First-principles data

Formula; Symmetry; Functional; Volume [Å³/atom]
hexagonal ZrWTe4; P-6m2, no. 187; r²SCAN+rVV10; 28.2
Bi2RuO7; P-1; r²SCAN+rVV10; 13.4